crystal  symmetry  method  average electron effective mass [m₀]
ZnBaOS  Pca2₁  r²SCAN  0.31
Sr₂TlSbO₆  P2₁/c  r²SCAN  0.49
LaCaNaF₆  P3  r²SCAN  37.00
ZrNBr  Pmmn  r²SCAN+rVV10  0.53
Ca₂CoB₂O₆  C2/m  r²SCAN+U  46.00
C₂H₂Cu₃I₂N₃  P2/c  r²SCAN+rVV10  2.30
SnYKBr₆  P-31c  r²SCAN+rVV10  7.30
Sn₂MnO₆  P4₂/mnm  r²SCAN+U  0.70